| Crystal | Space group | Case | Method | Calculated band gap [eV] | experimental value |
|---|---|---|---|---|---|
| Hf2VSe4Te2 | C2/m | - | HSE06+D3(BJ) | 0.0 | - |
| RbYO2 | P63/mmc | at 10 GPa | HSE06 | 5.4 | - |
| K2CuAuI6 | I4/mmm | - | rSCAN | 0.7 | - |
| arsenious oxide | P6₃mc, no. 186 | - | HSE06 | 2.7 | As2O3 (monoclinic, P21/c): band gap = 4.0 eV |
| diyttrium triselenide | R3̄, no. 148 | - | B3LYP | 3.1 | - |
| rutile SnO2 | P42/mnm | +0.75% shear strain between [110] and [001] | DD-r2SCANH | 3.9 | unstrained SnO2 (P42/mnm): band gap = 3.47 eV (298 K) |
| Ta6TiV3Ag2 | I4mm | - | PBEsol+DMFT | 0.0 | - |
| C₄H₁₀Br₂CuN₁₀ | P1̄, no. 2 | at 8 GPa | HSE06+D3(BJ) | 2.9 | - |
| AlCuFe | P4/nmm, no. 129 | spins parallel | SCAN+rVV10 | 0.0 | - |
| zinc monoselenide | P4₂/mnm, no. 136 | - | Hartree-Fock | 9.2 | ZnSe (F-43m): band gap = 2.58 eV (298 K, direct) |
| Bi₄ScSe₇ | P3̄m1, no. 164 | - | r2SCAN+SOC | 0.0 | - |
| Nb₂Ni₂Si₃Ge | P4mm, no. 99 | - | HSE06 | 0.0 | - |
| Zn₂Ni₄Hf₃ | C2/m, no. 12 | - | HSE06 | 0.0 | - |
| HfLa₂SrO₆ | R3̄, no. 148 | - | HSE12 | 5.9 | - |
| C6Cl2Sb2S4 | P21/c | - | HSEsol | 0.0 | - |
| Ca2Sc3O6 | C2/m | - | HISS | 0.0 | - |
| Sb₄Te₄Se₃S | P1, no. 1 | -3% uniaxial strain along [010] | HSE12s | 0.0 | - |
| vanadium digermanide | P6₂22, no. 180 | +2.4% biaxial strain in the (11-20) plane | PBEsol | 0.0 | - |
| Bi₂PrZn₃ | P3̄m1, no. 164 | +2.4% biaxial strain in the (0001) plane | HSE06 | 0.0 | - |
| Ag2ZnSiSe2Te2 | C2 | - | HSE06 | 1.2 | - |
| Ag₃Au₂Y₃ | P6̄2m, no. 189 | +3% uniaxial strain along [11-20] | HSE06 | 0.0 | - |
| Ga₂SeS | R3m, no. 160 | R3m order with 33% unlike pairs | HSE06+D3 | 2.2 | - |
| Cu₂MgSiSe₄ | Pmn2₁, no. 31 | +1.5% biaxial strain in the (010) plane | HSE06 | 2.0 | - |
| C₄H₁₀Cl₂N₁₀Zn | C2/c, no. 15 | - | PBEsol+D3(BJ) | 4.4 | - |